First-principles data

- Re2B3 [P-3m1]: DFT (PBEsol) modulus of elasticity in shear 271 GPa, Young's modulus 650 GPa
- TiSnWO7 [P2_1/c]: r2SCAN+rVV10 ρ 6.71 g/cm^3, energy of cohesion 6.15 eV/atom
- RaAc11Sb4Te8 [P4/mmm]: r2SCAN+rVV10 formation energy from the elements -1.72 eV/atom
- TmCoGa5 [P4/mmm]: DFT (r2SCAN) modulus of elasticity in shear 62 GPa, Young's modulus 153 GPa
- PtTe [P4/nmm], face: (0 0 1): RPBE (remark: on (001)) zero-charge potential calculated with the RPBE functional -0.73 V, RPBE electric double-layer capacitance 15.2 μF/cm²
- TaVO4 [I41md]: r2SCAN+rVV10 formation energy from the elements -2.99 eV/atom
- Ru2Ir2Si3As (2 0 -1) surface [P2_1/c]: DFT (r2SCAN) work function Φ 4.88 eV
- MnAuS2 [P63/mmc]: DFT (r2SCAN) ρ 6.53 g/cm^3, energy relative to competing phases 10 meV atom⁻¹, energy of cohesion 3.75 eV/atom, Fermi-level density of states 0.39 per eV per atom